r2SCAN gives an H atom (of a hydroxyl; nearest O at 0.991 and 1.71 Å; its O has Ga at 1.87 Å (which has 4 O), In at 2.21 Å (6 O)) at interstitial H (charge +1; as a hydroxyl; nearest metals Ga at 2.4 Å, Ga at 2.5 Å, In at 2.5 Å, In at 2.6 Å and Zn at 3.3 Å) in amorphous InGaZnO4 (remark: such values missed their lab check, which had only other elements; a learned potential made the glass) a ²H quadrupole coupling constant C_Q of 0.209 MHz and a ηQ of 0.13.
LAK on r2SCAN geometries gives an H atom (neighbours In at 1.86 Å (which has 4 O), Zn at 2.05 Å (3 O); nearest O at 2.73 and 2.82 Å) at an O vacancy holding two H (charge +2; as one H on metal and a hydroxyl; the missing O was bonded to 2 In and 2 Zn; nearest metals In at 2.0 Å, Zn at 2.2 Å, In at 2.4 Å, Zn at 2.7 Å and Zn at 3.1 Å) in amorphous multicomponent oxide with In, Ga and Zn cations in a mole ratio of 3:1:1 (remark: such values missed their lab check, which had only other elements; a learned potential made the glass) a ²H quadrupole coupling constant C_Q of 0.040 MHz and a ηQ of 0.53.
r2SCAN gives an H atom (neighbours In at 1.89 Å (which has 5 O), In at 2.04 Å (5 O), In at 2.22 Å (5 O); nearest O at 2.53 and 2.60 Å) at interstitial H (charge -1; as H on metal; nearest metals In at 1.9 Å, In at 2.0 Å, In at 2.2 Å, Zn at 2.9 Å and Ga at 3.2 Å) in amorphous multicomponent oxide with In, Ga and Zn cations in a mole ratio of 2:2:1 (remark: such values missed their lab check, which had only other elements; a learned potential made the glass; usually not the lowest form at this charge) a ²H quadrupole coupling constant C_Q of 0.031 MHz and a ηQ of 0.77.
r2SCAN predicts that an H atom (of a hydroxyl; nearest O at 0.979 and 1.96 Å; its O has Ga at 1.90 Å (which has 4 O), In at 2.28 Å (6 O), In at 2.56 Å (7 O)) at interstitial H (charge +1; as a hydroxyl; nearest metals Ga at 2.4 Å, In at 2.7 Å, Ga at 3.0 Å, Ga at 3.0 Å and In at 3.1 Å) in amorphous In-Ga mixed oxide with a molar In-to-Ga ratio of 1:1 (remark: such values missed their lab check, which had only other elements; a learned potential made the glass) has a ²H quadrupole coupling constant C_Q of 0.256 MHz and a ηQ of 0.08.